First-principles data

rev-vdW-DF2 predicts that MoN(PF3)3* dissociation to Mo(PF3)3* and N* on β-Mo2N(001) (Mo/N termination) has a molybdenum-nitrogen distance in the activated complex (bond being broken) of 2.78 Å, a rigid-slab imaginary frequency at the first-order saddle point, given as a positive number of 52 cm^-1, a net Bader charge on the adsorbate in the activated complex of -1.55 e and a ZPE correction to the forward barrier of -0.01 eV.
RPBE//r2SCAN+rVV10 gives the etch step (*Ge)(*GeH)GeF2 → the surface without it + GeF2(g) (GeF2 leaving; once the site has reacted with 1 HF) on slab of Ge(110) whose top-layer atoms are each capped with one H (periodic slab with a lateral area of 1.36 nm²) (remark: not checked against measurements) a ΔE to the adsorbed products, before desorption of 0.11 eV.
transition-state theory on HSE06-D3(BJ)//r2SCAN+rVV10 predicts that the reaction H2(g) + CH3* → H* + CH4(g) (exchange with a surface group; the molecule's H atom bonds to the surface group's C atom, and the rest of the molecule stays on the surface) at a surface Ga atom on otherwise clean GaAs(111)A-2×2 (neighbouring As site occupied by H, cell area 1.66 nm²) (remark: not checked against measurements) has a log₁₀ of the rate of crossing the barrier from the gas, per free site, in s⁻¹, at p = 1 Torr and T = 400 °C of -7.3, a log₁₀ of the rate of crossing the barrier from the gas, per free site, in s⁻¹, at p = 1 Torr and T = 550 °C of -5.4 and a log₁₀ of the rate of crossing the barrier from the gas, per free site, in s⁻¹, at p = 1 Torr and T = 700 °C of -4.0.
r2SCAN ΔSCF on r2SCAN+rVV10 geometries gives a Cl atom (in Cl3Si; bonded to Si; one of 3 alike) of reacted SiCl4 (split into Cl3Si (on O) and Cl (on Hf)) on a-HfO2 with F coverage of 6.7 nm⁻² (surface coverage 0.84 nm⁻²) (remark: its lab check passed, but had no case like this; one small patch, and a learned potential made the glass; the surface is metastable, as it has a lower form; other products may be lower) a Cl 2p3/2 core-level binding energy (CLBE, from the surface's pre-adsorption vacuum level, aligned to one measured peak) of 205.64 eV.
HSE06 on r2SCAN geometries gives an O atom (bonded to 1 Ga and 2 Zn; 2.80 Å from the defect) at interstitial H (charge -1; as a hydroxyl; nearest metals Zn at 2.3 Å, Zn at 2.4 Å, Zn at 2.6 Å, Zn at 2.7 Å and Ga at 3.0 Å) in amorphous Ga-Zn oxide (Ga:Zn = 1:2) (remark: such values missed their lab check; a learned potential made the glass; metals trap two of the electrons, and in HSE06 such forms are almost never as stable as charge +1; includes a lasting rearrangement of the glass) a ¹⁷O QCC (C_Q) of 5.89 MHz.
transition-state theory on ωB97M-V//r2SCAN+rVV10 predicts that the reaction O-H* + O-TiI3* → (O)2TiI2* + HI (later ligand exchange; following O-H* + TiI4 → O-TiI3* + HI; the grafted Ti is bonded to one O and one OH of the surface) on OH-terminated amorphous SiO2 (4.1 OH/nm²) (1.45 nm² slab cell) (remark: r2SCAN+rVV10 missed its lab check on barriers; one patch of a glass that a learned potential made) has a log k (base 10, s⁻¹), 100 °C of 4.6, a log k (base 10, s⁻¹), 200 °C of 6.2, a log k (base 10, s⁻¹), 300 °C of 7.2 and a log k (base 10, s⁻¹), 400 °C of 7.9.
r2SCAN+rVV10 gives one iron atom adsorbed on the bare (0001) face of β-phase Si3N4 (unreacted with the surface) (remark: this method missed its lab check; the surface is metastable, as it has a lower form) an adsorption energy relative to the isolated gas-phase atom (positive = exothermic) of 4.83 eV.
ωB97M-V/C-PCM//B3LYP-D4 gives the aqueous cleavage of the Si-O bond of Si(CH3)(OH)2-OSiH3 (a cluster model of a low-k organosilicate) by water (helped by F⁻) (3 extra explicit H2O, [etchant] = 1 M, associative pathway) (remark: this method missed its lab check) a Gibbs free energy of activation ΔG‡ at 25 °C for the greatest climb from the reactants or any previously reached minimum of 83.5 kJ mol⁻¹ and a decadic logarithm of the Eyring–Polanyi rate per bond in s⁻¹ at 25 °C with etchant at 1 mol dm⁻³ of -1.8.
RPBE on r2SCAN geometries gives Bi on Si's site in NiSi2 in Fm-3m (remark: not checked against measurements) a dissolution energy of Bi with elemental bulk Bi and Si as reference states of 2.72 eV.
LAK with a full core hole on r2SCAN geometries predicts that an O atom (neighbours Ga at 1.81 Å (which has 4 O), Zn at 1.95 Å (4 O), In at 2.11 Å (5 O)) in amorphous In-Ga-Zn oxide (In:Ga:Zn = 1:3:2) (defect-free, quenched sample 7, 1 eV broadening, energy scale calibrated to ZnO's measured peak) (remark: not checked against measurements; a learned potential made the glass) has a X-ray absorption cross-section σ at O K-edge peak 1 of 3 of 1.08 Mb, an O K-edge absorption cross section at the 2nd of 3 peaks of 0.68 Mb and an O K-edge NEXAFS cross section at the 3rd of 3 maxima of 0.62 Mb.
HSE06 + transition-state theory with r2SCAN prefactors gives interstitial O in amorphous In-Ga-Zn oxide (In:Ga:Zn = 2:1:1) (mean over sites) (remark: a learned potential made the glass; not checked against measurements; it may sooner change its charge at most sites; a lower hop is often missed; leaves out hops that are too fast for the theory, which lowers the mean) a log10 of the lowest-barrier hop rate per second, charge -2, spare oxide ion moving on, at 400 °C of 5.9.
transition-state theory on HSE06//r2SCAN+rVV10 with r2SCAN+rVV10's prefactor gives a Bi adatom on bare AlN(10-10) (remark: the same calculation in r2SCAN+rVV10 missed its lab check on barriers; assumes that the spin changes freely along the path) a per-path rate constant for hopping in the lowest-barrier direction at 25 °C of 51 s⁻¹, a per-path rate constant for hopping in the lowest-barrier direction at 100 °C of 6500 s⁻¹, a per-path rate constant for hopping in the lowest-barrier direction at 250 °C of 1.7e+06 s⁻¹ and a per-path rate constant for hopping in the lowest-barrier direction at 400 °C of 3.6e+07 s⁻¹.